Calculated properties

Compound	Symmetry	Case	Theory	Remark	Surface energy [J/m²]
(111)-oriented cubic TaMnFeSi surface	F-43m	NM calculation	r²SCAN	may be polar	3.45
(10-10)-oriented Zr2AlN MAX phase surface	-	-	r²SCAN	-	1.61
(012)-oriented orthorhombic RhPt2 surface	Immm	-	r2SCAN+rVV10	-	2.42
LaAlI6	P-1	(010) surface	r²SCAN	-	0.02
(0001)-oriented rhombohedral RhPdAl2 surface	R-3m	-	r²SCAN	-	1.56
Al2Nb6O11	P-3m1	(01-11) surface	r²SCAN	may be polar	1.78
TlCrGeSeS3	P21/m	(001) surface	r²SCAN	-	0.07
γ-CuBr	F-43m	(110) surface	r2SCAN+rVV10	-	0.20
(0001)-oriented hexagonal MgFe6Ge6 surface	P6/mmm	-	r²SCAN	-	1.30
(01-15)-oriented rhombohedral TiWN2 surface	R3m	-	r²SCAN	-	1.89
(0001)-oriented trigonal KVTeO6 surface	P-31c	-	r²SCAN	may be polar	0.79
(111)-oriented tetragonal NiCu2Zn surface	P4/mmm	NM calculation	r²SCAN	-	1.65
(11-20)-oriented rhombohedral BeGaAsTe surface	R3m	-	r²SCAN	-	0.60
(001)-oriented tetragonal TiV5W3Ag surface	P4/nmm	-	PBEsol	-	1.27
(011)-oriented monoclinic LiCaLaTeO6 surface	Pc	-	r²SCAN	-	0.86
(001)-oriented monoclinic RuOsTe4 surface	P2/m	-	r2SCAN+rVV10	may be polar	1.34